{"formula": "ordered Hf0.5Zr0.5O2", "sg": "#7", "case": "La_Zr-W_Hf, polar orthorhombic phase, Hf and Zr in alternate (001) planes, charge 0, spin 1/2, about C1 symmetry, nucleus: Zr with 7 O at 2.03 to 2.26 Å, 3.48 Å from the atom with the most spin", "xc": "PBEsol on HSE06 geometries", "remark": "hardly checked against measurements for such a metal; the isotropic part lacks core polarization", "⁹¹Zr dipolar hyperfine term T (A∥ = a_iso + 2T) [MHz]": -0.36}
{"formula": "monoclinic zirconia", "case": "Ge_Zr-V_O, charge +1, spin 1/2, on the O site with 3 Zr at a mean 2.09 Å, about C1 symmetry, nucleus: Zr with 7 O at 2.06 to 2.28 Å, 3.72 Å from the atom with the most spin", "xc": "r²SCAN on HSE06 geometries", "remark": "this charge is never the stable one; the isotropic part lacks core polarization; in a test radical the isotropic part was over 25% off the all-electron value", "⁹¹Zr dipolar hyperfine term T (A∥ = a_iso + 2T) [MHz]": -0.71}
{"formula": "zircon-type ZrSiO4", "case": "N_O-V_O, charge +2, spin 1/2, about Cs symmetry, nucleus: Zr with 6 O at 2.05 to 2.33 Å and 1 N at 2.23 Å, 2.23 Å from the atom with the most spin", "xc": "DD-PBE0 on HSE06 geometries", "remark": "the isotropic part lacks core polarization", "⁹¹Zr dipolar hyperfine term T (A∥ = a_iso + 2T) [MHz]": 1.12}